## SrMgYTaO6 (F-43m)
DFT (r2SCAN) results
remark: doubtful: two programs disagree under PBEsol
mean electron effective mass: 0.93 electron masses

## MnFe3 (Pmma), +3% uniaxial strain along [100]
hybrid DFT (HSE06) results
net magnetic moment: 2.94 μB per atom